First-principles data

r2SCAN meta-GGA predicts that VW₃Si₂C₆ (#156) (at 10 GPa) has a D(E) averaged from about 0.4 eV below to about 0.4 eV above EF of 0.450 states/eV per atom.
SOGGA predicts that Cu₂PdZn (#123) has a D(E) averaged from about 0.4 eV below to about 0.4 eV above EF of 0.229 states/eV per atom and a highest Γ-point phonon frequency of the simulation cell of 259.5 cm^-1.